DFT results

With r2SCAN, we obtain for TaTi2C2Si (P3m1) a lattice parameter a of 3.101 angstrom, a unit-cell parameter c of 17.73 angstrom, a mass density of 7.397 g cm⁻³, a mean nearest-neighbor separation of 2.230 angstrom, a shortest bond length from Si to its first coordination sphere of 2.648 angstrom and a d_max from Si to its first coordination shell of 2.687 angstrom.